Within DFT (r2SCAN), Y5N4 (P21) is found to have a magnetic moment per atom of 0.0 Bohr magnetons per atom.

Zn2GaSbSe2 (P-3m1) was studied in r2SCAN+D4, where its magnetic moment per atom equals 0.0 Bohr magnetons per atom.